Computed values

Calculations on CsRbSn₂F₆ in Amm2 with TASK yield a hole eff. mass (directional harmonic avg.) of 0.804 m_e.

With PBEsol, we obtain for RhScAl2S6 in R-3 a hole eff. mass (directional harmonic avg.) of 1.421 m_e, a modulus of rigidity (Hill average) of 47.59 GPa, a VRH Young's modulus of 119.3 GPa, a stiffness matrix element C11 of 148.7 GPa, a stiffness matrix element C12 of 50.40 GPa and a stiffness matrix element C13 of 53.42 GPa.